Computed values

crystal, symmetry, system, functional, energy relative to the unstrained cell [meV/atom], "mean in-plane stress, positive in tension [GPa]"
ZnCd2WN4, "Pc, No. 7", under biaxial strain of +1.5% in the (001) plane, SevenNet-0 (machine-learned potential), 2.575, 1.840